Calculated properties

| compound | case | method | remark | theoretical E<sub>gap</sub> (thin slab, incl. surface states, before reaction) [eV] | HOMO level of the slab before the etch step (E<sub>vac</sub> = 0) [eV] | vacuum-aligned LUMO level of the starting slab [eV] |
|---|---|---|---|---|---|---|
| amorphous SiO2 with 1.4 free OH per nm² | etch step (*O)3SiF + HCl(g) → (*O)2SiClF + *OH (HCl breaking the Si-O back bond), at the Si that starts bonded to F at 1.58, O at 1.63, O at 1.63 and O at 1.65 Å, whose 1.65 Å bond breaks, 1.45 nm² cell | HSE06-D3(BJ)//r²SCAN+rVV10 | one patch of a glass that a learned potential made; one site of one small amorphous model; the surface is metastable, as it has a lower form | 6.94 | -8.98 | -2.03 |